Computed values

Heusler ZrPd₂In by SevenNet-l3i5 (machine-learned potential) -> bulk modulus 144 GPa
VAu₃ (Pm3̄m) by PBEsol+SOC -> net moment 0.84 μB/atom